Calculated properties

The neutral point defect V_Al (next to 10 Al and 1 Ni) in Al12NiRu [Amm2, #38] (42-atom supercell) was studied in v2-sregTM, where its near-Fermi-level density of states (DOS, window half-width ≈ 0.4 eV) equals 0.369 states/eV per atom.

Within TM, Cu4RhSc [F-43m, #216] is found to have a near-Fermi-level density of states (DOS, window half-width ≈ 0.4 eV) of 0.622 states/eV per atom.

Within OFR2, the neutral point defect Ta_i in CSiTa2 [P6_3/mmc, #194] (32-atom supercell) is found to have a near-Fermi-level density of states (DOS, window half-width ≈ 0.4 eV) of 0.346 states/eV per atom.

A neutral Ge vacancy in Ti4Co7Ge6 [Im-3m] (34-atom cell) was studied in HSE06, where its near-Fermi-level density of states (DOS, window half-width ≈ 0.4 eV) equals 0.306 states/eV per atom.

Within r2SCAN+D3(BJ), the neutral point defect V_Te (next to 6 Sb) in AgSbTe2 [P-3m1, #164] (36-atom supercell) (remark: doubtful: the cells may differ in a second way, such as a distortion that only some of them made, so their differences needn't come from the stated change) is found to have a near-Fermi-level density of states (DOS, window half-width ≈ 0.4 eV) of 0.385 states/eV per atom.

Within GGA-PBEsol, a neutral Ge vacancy (site 2 of 3) in Ir5Ge7 [I4mm] (36-atom cell) is found to have a near-Fermi-level density of states (DOS, window half-width ≈ 0.4 eV) of 0.419 states/eV per atom.

ordered Ti5Ge1.5Si1.5 [P-62m, #189] was studied in HISS, where its near-Fermi-level density of states (DOS, window half-width ≈ 0.4 eV) equals 0.387 states/eV per atom.

Within GGA-PBEsol, Ir3Y5 [P6_3/mcm, #193] is found to have a near-Fermi-level density of states (DOS, window half-width ≈ 0.4 eV) of 0.696 states/eV per atom.

PSb3Te4Y8 [R-3m, #166] was studied in GGA-PBEsol, where its near-Fermi-level density of states (DOS, window half-width ≈ 0.4 eV) equals 0.388 states/eV per atom.

Within r2SCAN-L, the point defect Rb_Sr (site 2 of 3) in FeMn2O9Sr3 [P3m1, #156] (sublattice concentration 1/9) is found to have a near-Fermi-level density of states (DOS, window half-width ≈ 0.4 eV) of 0.224 states/eV per atom, a spin polarization near the Fermi level of 28.72 %, a net μ_spin per cell of 11 μB and a largest local magnetic moment (spin contribution) of 2.833 μB.

Within HLE17, the point defect Au_Ir in IrMgZn [Imma, #74] (25% Au-doped) is found to have a near-Fermi-level density of states (DOS, window half-width ≈ 0.4 eV) of 0.374 states/eV per atom.

Within GGA-PBEsol, the neutral point defect N_i in Co2Hf3Zn3 [P31m, #157] (24-atom supercell) is found to have a near-Fermi-level density of states (DOS, window half-width ≈ 0.4 eV) of 0.637 states/eV per atom.

Within r²SCAN, Hf2Zr2TiN5 [I4mm] is found to have a near-Fermi-level density of states (DOS, window half-width ≈ 0.4 eV) of 0.355 states/eV per atom.

Within HSE06, Al4AsGa12N13P2 [Pm, #6] (pair in the close arrangement) is found to have a near-Fermi-level density of states (DOS, window half-width ≈ 0.4 eV) of 0.026 states/eV per atom.

Within r²SCAN, Al5Mo [C2/c, #15] is found to have a near-Fermi-level density of states (DOS, window half-width ≈ 0.4 eV) of 0.252 states/eV per atom.

AuRbTe3U [Cmcm, #63] was studied in LDA, where its near-Fermi-level density of states (DOS, window half-width ≈ 0.4 eV) equals 1.193 states/eV per atom, its spin polarization near the Fermi level equals 98.68 % and its largest local magnetic moment (spin contribution) equals 2.024 μB.

Mo6NbW [P4/mmm, #123] was studied in HSE06, where its near-Fermi-level density of states (DOS, window half-width ≈ 0.4 eV) equals 0.379 states/eV per atom.

GeNi5 [Cmme, #67] was studied in AM05, where its near-Fermi-level density of states (DOS, window half-width ≈ 0.4 eV) equals 1.461 states/eV per atom and its largest local magnetic moment (spin contribution) equals 0.009 μB.

Within r2SCAN+D3(BJ), HfSnS2Te2 [P3m1] is found to have a near-Fermi-level density of states (DOS, window half-width ≈ 0.4 eV) of 0.251 states/eV per atom.

Within GGA-PBEsol, AlLa2Pd3Si4 [P-4m2, #115] is found to have a near-Fermi-level density of states (DOS, window half-width ≈ 0.4 eV) of 0.344 states/eV per atom.

Within GGA-PBEsol, CP2Sc4 [Pbam, #55] is found to have a near-Fermi-level density of states (DOS, window half-width ≈ 0.4 eV) of 0.628 states/eV per atom.

Within BEEF-vdW, Fe4Sn3Ge [P4/mmm] is found to have a near-Fermi-level density of states (DOS, window half-width ≈ 0.4 eV) of 0.806 states/eV per atom.

Within r²SCAN, As substituting for Te (site 1 of 2) in NbW3Se6Te2 [P3m1] (1 in 6) is found to have a near-Fermi-level density of states (DOS, window half-width ≈ 0.4 eV) of 0.388 states/eV per atom.

Within HSE06, the point defect Pb_In in Ca5In [P4/mmm, #123] (sublattice concentration 1/4) is found to have a near-Fermi-level density of states (DOS, window half-width ≈ 0.4 eV) of 0.686 states/eV per atom.

MoSc2Si2 [P4/mbm, #127] was studied in HSE06, where its near-Fermi-level density of states (DOS, window half-width ≈ 0.4 eV) equals 0.417 states/eV per atom.

Within r2SCAN+SOC, As3W2 [C2/m, #12] is found to have a near-Fermi-level density of states (DOS, window half-width ≈ 0.4 eV) of 0.345 states/eV per atom.

Within LDA, the point defect Gd_Ru in B2 AlRu (25% Gd-doped) is found to have a near-Fermi-level density of states (DOS, window half-width ≈ 0.4 eV) of 0.546 states/eV per atom, a spin polarization near the Fermi level of -1.46 %, a net μ_spin per cell of 7.331 μB and a largest local magnetic moment (spin contribution) of 6.941 μB.

ordered ScZrFeSi1.5Ge0.5 [Cm, #8] was studied in r2SCAN+rVV10, where its near-Fermi-level density of states (DOS, window half-width ≈ 0.4 eV) equals 0.623 states/eV per atom and its mixing energy relative to ScZrFeGe2 and ScZrFeSi2 in the C2/m structure equals 17.34 meV atom⁻¹.

Au16Al7Ge [Cmmm] (middle pair) was studied in GGA-PBEsol, where its near-Fermi-level density of states (DOS, window half-width ≈ 0.4 eV) equals 0.250 states/eV per atom and its pair interaction energy E_int (negative values indicate attraction) equals -0.005 eV.

The point defect Pb_Al (site 3 of 4) in Al4Co2Ni3Ti [P4mm, #99] (sublattice concentration 1/16) was studied in r²SCAN, where its near-Fermi-level density of states (DOS, window half-width ≈ 0.4 eV) equals 0.646 states/eV per atom.

Within r2SCAN+SOC, In substituting for Ir in La2RuIr3 [P63/mmc] (16.7% In) is found to have a near-Fermi-level density of states (DOS, window half-width ≈ 0.4 eV) of 0.779 states/eV per atom.

The neutral point defect V_In in In3N4Y [Pm-3m, #221] (32-atom supercell) was studied in r²SCAN, where its near-Fermi-level density of states (DOS, window half-width ≈ 0.4 eV) equals 0.529 states/eV per atom.